zinc zirconium oxide Zn2ZrO4 in P4322 by r²SCAN → volume 11.8 Å³ per atom
fingerite (Cu11V6O26) by r2SCAN+U → E_form -1.56 eV/atom
intermetallic Sm4Pt3Zn in Pmm2 by r²SCAN (remark: 4f moments left out) → net magnetization 0.00 Bohr magnetons per atom
iron oxide Fe2O3 in Ia-3 by r2SCAN+U → shear modulus of elasticity 83 GPa, elastic modulus 219 GPa; vs measured: Fe2O3 (hematite, R-3c): shear modulus 94 GPa, Young's modulus 200 GPa (approximate)